| Crystal | Symmetry | Case | Theory | Remark | Lowest-formation-energy charge state in the dislocation core, EF at midgap [e] | Most stable charge state in the bulk with the Fermi level at mid-gap [e] | Charge transition level ε(0/-1) at the dislocation core, relative to the bulk VBM [eV] | Charge transition level ε(0/-1) in the bulk, relative to the VBM [eV] |
|---|---|---|---|---|---|---|---|---|
| SiC | F-43m | substitutional Sc on the Si site at the Si core of a Lomer dislocation, Burgers vector 1/2⟨110⟩, line along ⟨110⟩, glide plane (001), core structure: 5/7 ring, one defect per 12.3 Å of line | HSE06 on r2SCAN geometries | not checked against measurements; the crystal between the cell's cores is strongly sheared | -1 | -1 | 0.42 | 0.57 |